According to PET-MAD-S 1.6+D3(BJ) (machine-learned potential), Ag2LaO4 (I4_1/a, no. 88) (+0.75% biaxial strain in the (001) plane) has a V/N of 14 Å^3/atom. At the PBEsol+DMFT level, CrTaGe (P-62m, no. 189) shows a largest screened d-shell local moment in the paramagnetic phase of 0.279 Bohr magnetons, a largest instantaneous d-shell moment m_inst of 1.944 Bohr magnetons and a quasiparticle mass renormalisation of 1.280.